Q: What does one-shot HSE06 on r2SCAN+rVV10 orbitals and geometries give for a slab model of the monoclinic ZrO₂ (110) surface (P21/c, free-standing, 8 cation layers) (1 O per face in a 39 Å² surface unit cell, each replaced with 2 F) (remark: this method missed its lab check; the k-mesh can miss a band edge)?
A: The depth of the bulk valence band maximum below the average of the two surface vacuum levels is 9.05 eV.

Task: estimate the one-shot HSE06 on r2SCAN+rVV10 orbitals and geometries result for a vacuum-separated Hf₀.₅Zr₀.₅O₂ (010) slab containing 6 cation planes and constructed from the non-centrosymmetric orthorhombic structure (space group Pca2_1) (c-axis polarization, plane-by-plane Hf/Zr alternation, top and bottom each with 2 NH in place of O per 27 Å² cell) (remark: not checked against measurements; sensitive to the arrangement of H; the k-mesh can miss a band edge).
Answer: IP (average of both sides) 6.27 eV, EA (average of both surfaces) 1.58 eV and theoretical band gap (counting any surface states) 4.69 eV

Q: What does HSE06 on r2SCAN+rVV10 geometries give for a free-standing (100) film of 6 cation layers cut from monoclinic (P21/c) HfO2 (2×1 cell, bare) (remark: this method missed its lab check; the k-mesh can miss a band edge)?
A: The depth of the bulk valence band maximum below the average of the two surface vacuum levels is 8.67 eV.

Task: estimate the r2SCAN+rVV10 result for a free-standing (100) film of 6 cation layers cut from rutile (P42/mnm) TiO2 (2×2 cell, with 3 × (O replaced by NH) on each face per 54 Å² cell) (remark: not checked against measurements; sensitive to the arrangement of H; the k-mesh can miss a band edge).
Answer: ionization potential (IP) at the face with the higher vacuum level 6.15 eV, ionization potential (IP) at the face with the lower vacuum level 6.12 eV, electron affinity of the surface with the higher vacuum level 3.97 eV, depth of the conduction band minimum below the lower of the two surface vacuum levels 3.93 eV and theoretical band gap (counting any surface states) 2.18 eV